{"formula": "Ba2Au3In4Sb", "sg": "P-4m2", "xc": "r2SCAN", "formation energy [eV per atom]": -0.63}
{"formula": "rhombohedral KNaPb2Cl6", "sg": "R3, no. 146", "xc": "r2SCAN shifted to the HSE06 gap + SOC", "onset of direct absorption at 1 per μm [eV]": 3.21, "calculated onset above band gap [eV]": 0.03, "onset of direct absorption at 10 per μm [eV]": 3.83, "direct absorption at 589 nm [per μm]": 0.00, "efficiency of an ideal solar cell 0.5 μm thick by direct absorption [%]": 2.6}
{"formula": "monoclinic K4Sr2SnP4", "sg": "Cc, no. 9", "xc": "r2SCAN+rVV10", "distance to the next valence band [eV]": 0.07}
{"formula": "orthorhombic Ca2Rh3P3", "sg": "Immm, no. 71", "xc": "r2SCAN", "shear modulus [GPa]": 67.7, "Young's modulus [GPa]": 173, "Poisson ratio": 0.28, "density [g/cm³]": 5.95, "hydrostatic bulk modulus [GPa]": 128, "universal anisotropy index": 0.20}
{"formula": "Mn2Zr3Se8", "sg": "C2/m", "xc": "r2SCAN+rVV10", "calculated least direct gap [eV]": 0.88}
{"formula": "orthorhombic Zr6ON2", "sg": "Pnnm, no. 58", "xc": "r2SCAN", "bulk modulus [GPa]": 164}
{"formula": "monoclinic Cs3UPu2Se6", "sg": "C2/m, no. 12", "xc": "r2SCAN+rVV10", "magnetisation [T]": 0.37}
{"formula": "SrIr2Zn2B", "sg": "P4/mmm", "xc": "r2SCAN", "nearest neighbours (Ir–B) [Å]": 2.07, "nearest neighbours (Zn–Zn) [Å]": 2.59, "nearest neighbours (Sr–B) [Å]": 2.89}
{"formula": "triclinic C12H14CuF3O2", "sg": "P-1, no. 2", "xc": "r2SCAN+rVV10", "field gradient Vzz (Cu) [×10²¹ V/m²]": -6.84, "field gradient's asymmetry (Cu)": 0.05, "quadrupole coupling size (Cu) [MHz]": 36.4, "highest NQR line (Cu) [MHz]": 18.2}
{"formula": "Sr4LaFe4CrO15", "sg": "Cm", "xc": "r2SCAN+U", "largest spin moment within a sphere [μB]": 3.78}
{"formula": "hexagonal Sc4SnGeC2", "sg": "P-6m2, no. 187", "xc": "r2SCAN", "bulk modulus [GPa]": 105}
{"formula": "rhombohedral Li3TeSe3Cl", "sg": "R3m, no. 160", "xc": "HSE06", "calculated least direct gap [eV]": 2.75, "calculated band gap with spin-orbit coupling [eV]": 2.54, "calculated least direct gap with spin-orbit coupling [eV]": 2.72}